DFT results

c-BAs, Fe interstitial, charge state +1, 3 unpaired electrons by r2SCAN (remark: rough, as its electronic state depends on the k-points) → Fe self-force constant along the softest principal axis 8.8 eV/Å², middle eigenvalue of the on-site force-constant matrix of Fe 8.8 eV/Å², largest eigenvalue of the on-site force-constant matrix of Fe 14.8 eV/Å²